DFT results

At the r2SCAN+rVV10 level, Au(111) [Fm-3m]/LiTaO3(11-20) [R3c] shows a shortest distance across of 2.29 Å and an interface dipole of 0.471 eV. According to r2SCAN+rVV10, MoSe2(0001) [P6_3/mmc]/CaO(100) [Fm-3m] has a work of separation of 0.404 J/m², a shortest distance across of 3.22 Å and an interface dipole of 0.402 eV. According to r2SCAN+rVV10, W(110) [Im-3m]/LaTaO4(100) [P2_1/c] (remark: this method failed a lab check: work of separation) has a work of separation of 1.42 J/m². At the r2SCAN+rVV10 level, R-3m KBiS2(10-14) on P63/mmc MoSe2(0001) shows a work of separation of 0.350 J/m², a shortest distance across of 3.46 Å and an interface dipole of -0.315 eV.